DFT results

We ran DFT (r2SCAN) on an O atom (bonded to 1 In and 3 Zn; 2.77 Å from the defect) at an O vacancy holding one H (charge -1; as H on metal; the missing O was bonded to 1 In, 1 Ga and 1 Zn; nearest metals Zn at 1.8 Å, In at 2.4 Å, Ga at 2.8 Å, In at 2.9 Å and Zn at 3.0 Å) in amorphous InGaZnO4 of low density (5.53 g/cm³) (remark: not checked against measurements; a learned potential made the glass; metals trap two of the electrons, and in HSE06 such forms are almost never as stable as charge +1; includes a lasting rearrangement of the glass; without the cell's charged background, about 0.2 eV higher per unit of positive charge; with the core hole its sign may differ) and found that its O 1s BE shift (initial state only) vs. mean O BE of the defect-free film is -0.12 eV and its initial-state ΔBE(O 1s) vs. the same atom without the defect is -0.07 eV.